[GGA-PBEsol] NaBaSr3Ta3O12 (R-3m) (remark: doubtful: the cell and its end members may not have kept one structure): energy of mixing from NaBa4Ta3O12 and NaSr4Ta3O12 in the Im-3m structure = 1.036 meV/atom